First-principles data

Formula	Symmetry	System	Theory	Density of states within about 0.2 eV of the Fermi energy [states/eV per atom]
HfTaN2	P-3m1	(10-10) surface, 5.2 Å film	HSE06	0.232